## HfZrPt (space group Pnma)
DFT-r2SCAN results
colour CIELAB (L*): 75
colour CIELAB (a*): 1
colour CIELAB (b*): 6
colour CIELAB (C*): 6

## Nb4InC2As (space group #187)
DFT-r2SCAN results
permittivity at 633 nm (ε1): 6.9
permittivity at 633 nm (ε2): 21

## VNi3Pt6 (space group #11)
DFT-r2SCAN results
magnetisation: 0.22 T
spin polarisation at Fermi level: -51 %

## KCo2As2 (space group #139)
DFT-r2SCAN results
shear modulus: 35.5 GPa
Young's modulus: 87.2 GPa
Poisson ratio: 0.23
density: 5.33 g/cm³
hydrostatic bulk modulus: 50.4 GPa
universal anisotropy index: 0.87

## Sr2RhTaO6 (space group Fm-3m)
DFT-r2SCAN results
gap slope with pressure: 22.8 meV/GPa
calculated gap slope with log volume: -4.31 eV
calculated least direct gap slope with log volume: -4.37 eV
hydrostatic bulk modulus: 189 GPa

## BaCaSc2F10 (space group #139)
DFT-r2SCAN results
shear modulus: 43.0 GPa
Young's modulus: 114 GPa
Poisson ratio: 0.32
density: 4.38 g/cm³
hydrostatic bulk modulus: 107 GPa
universal anisotropy index: 0.14

## TaGeSi (space group #153)
DFT-r2SCAN results
plasma frequency: 3.66 eV
rms Fermi velocity: 4.32 ×10⁵ m/s
resistivity times mean free path: 18.0 ×10⁻¹⁶ Ω m²
lowest plasma frequency: 3.47 eV
highest plasma frequency: 4.03 eV
resistivity times mean free path along best axis: 17.9 ×10⁻¹⁶ Ω m²

## Na2InAlF6 (space group #146)
r2SCAN shifted to the HSE06 gap results
refractive index at long wavelengths: 1.56
electronic permittivity: 2.43
refractive index at 589 nm: 1.59
birefringence at long wavelengths: 0.011
birefringence at 589 nm: 0.020
Abbe number: 24

## Zr2Pt2Zn15 (space group #166)
DFT-r2SCAN results
interband ε2 (3 eV): 18
interband ε2 (5 eV): 8.3

## LiCu2Sn (space group #194)
DFT-r2SCAN results
field gradient Vzz (Li): 0.12 ×10²¹ V/m²
field gradient's asymmetry (Li): 0.00
quadrupole coupling size (Li): 0.117 MHz
highest NQR line (Li): 0.058 MHz
field gradient Vzz (Cu): -1.99 ×10²¹ V/m²
field gradient's asymmetry (Cu): 0.00

## LaRhGa2 (space group #63)
DFT-r2SCAN results
elastic constant (C44): 38.0 GPa
elastic constant (C55): 65.0 GPa
elastic constant (C66): 0.2 GPa

## PdCuAuAl (space group #216)
DFT-r2SCAN results
interband ε2 (0.5 eV): 11
interband ε2 (0.75 eV): 3.3
interband ε2 (1 eV): 1.6
interband ε2 (1.25 eV): 1.0
interband ε2 (1.5 eV): 0.76
interband ε2 (2 eV): 2.8